Simulation summary

We ran PBEsol + non-self-consistent spin-orbit coupling on rescaled r2SCAN geometries on a freestanding 0.46-nm-diameter nanowire oriented along the [0001] direction of Ta2N [P-3m1] (6 atoms per repeat, as Ta4N2, 300 K, current along the wire) (remark: not checked against measurements; run without spin, though it may be magnetic) and found that its ballistic conductance at E − E_F = -0.2 eV is 1.00 G₀, its ballistic conductance at E − E_F = -0.1 eV is 1.15 G₀, its ballistic conductance at E − E_F = +0.1 eV is 1.99 G₀ and its ballistic conductance at E − E_F = +0.2 eV is 1.39 G₀.
We ran PBEsol + non-self-consistent spin-orbit coupling on rescaled r2SCAN geometries on a free-standing 1.18 nm diameter [110] nanowire of OsSi [Pm-3m] (36 atoms per repeat, as Os18Si18, 300 K, current along the wire) (remark: not checked against measurements; functionals differ widely on its moments; its moments gain little, and may vanish with more k-points) and found that its ballistic conductance at E − E_F = -0.2 eV is 6.02 G₀, its ballistic conductance at E − E_F = -0.1 eV is 7.09 G₀, its ballistic conductance at E − E_F = +0.1 eV is 7.03 G₀ and its ballistic conductance at E − E_F = +0.2 eV is 5.91 G₀.
When a freestanding 2.15-nm-diameter nanowire oriented along the [110] direction of Ir [Fm-3m] (69 atoms per repeat, 300 K, current along the wire) is calculated with r2SCAN meta-GGA (remark: not checked against measurements), the ballistic conductance at E − E_F = -0.2 eV is 70.2 G₀, the ballistic conductance at E − E_F = -0.1 eV is 73.4 G₀, the ballistic conductance at E − E_F = +0.1 eV is 65.4 G₀ and the ballistic conductance at E − E_F = +0.2 eV is 66.8 G₀.
When a freestanding 0.62-nm-diameter nanowire oriented along the [0001] direction of Pt2Al3 [P-3m1] (10 atoms per repeat, as Al6Pt4, 300 K, current along the wire) is calculated with r2SCAN meta-GGA (remark: not checked against measurements; gapped, so only thermal carriers conduct and the value is very unsure), the G_ball is 0.0824 G₀, the Sharvin conductance per unit area is 0.0208 ×10¹⁵ S/m², the Sharvin conductance per unit area relative to the bulk value is 0.0649 and the electrical conductivity normalized to the bulk value for the same constant relaxation time is 0.0288.
When a freestanding 0.44-nm-diameter nanowire oriented along the [0001] direction of Pd2Al3 [P-3m1] (5 atoms per repeat, as Al3Pd2, 300 K, current along the wire) is calculated with PBEsol on rescaled r2SCAN geometries (remark: not checked against measurements), the G_ball is 1.28 G₀, the Sharvin conductance per unit area is 0.645 ×10¹⁵ S/m², the Sharvin conductance per unit area relative to the bulk value is 1.40 and the electrical conductivity normalized to the bulk value for the same constant relaxation time is 1.08.
When a freestanding 0.49-nm-diameter nanowire oriented along the [001] direction of Cu3Al [Pmmn] (with the a axis shorter than b, 7 atoms per repeat, as Al2Cu5, 300 K, current along the wire) is calculated with r2SCAN meta-GGA (remark: not checked against measurements; partly reconstructed from the ideal cut; magnetic here, unlike the bulk, perhaps spuriously; another spin state competes), the G_ball is 1.53 G₀, the Sharvin conductance per unit area is 0.629 ×10¹⁵ S/m², the Sharvin conductance per unit area relative to the bulk value is 0.667, the electrical conductivity normalized to the bulk value for the same constant relaxation time is 0.795 and the G↑/(G↑ + G↓) in the ballistic limit (↑ = majority spin) is 35 %.